First-principles data

Within PBE, GaAl5As5P (Pmm2) is found to have a mean electronic relative permittivity of 9.934 and a long-wavelength refractive index (mean over directions) of 3.152.